We ran r2SCAN meta-GGA on LiOsB (Fddd) and found that its compression modulus is 168 GPa.
We ran r2SCAN meta-GGA on KAu<sub>5</sub> (P6/mmm) and found that its compression modulus is 92 GPa.